BaMg2Si2 (I4/mmm)
functional: DFT (r2SCAN)
resistivity at 300 K of a square wire 8 nm wide in r2SCAN: 124.4 μΩ cm

Nb4CuSi (P4/mcc)
functional: DFT (r2SCAN)
volume: 16 Å³/atom